Computed values

We ran r2SCAN+rVV10 on Sb-substituted polar orthorhombic Hf0.5Zr0.5O2 with Sb on 12.5% of cation sites and 3.12% of the O sites vacant to compensate it (zero stress, single Hf14Zr14Sb4O62 SQS cell, homogeneous polarization switching with polar and spacer layers interchanged) and found that its mean anion travel with respect to the cation sublattice is 0.469 angstrom and its effective anion charge averaged over the switching path is -1.87 e.
We ran r2SCAN+rVV10 on Lu- and Ta-codoped o-Hf0.5Zr0.5O2 (Pca2₁), Lu at 6.25% and Ta at 6.25% of the cation sublattice (zero stress, single Hf14Zr14Lu2Ta2O64 SQS cell, homogeneous polarization switching with polar and spacer layers interchanged) and found that its mean anion travel with respect to the cation sublattice is 0.573 angstrom and its effective anion charge averaged over the switching path is -1.96 e.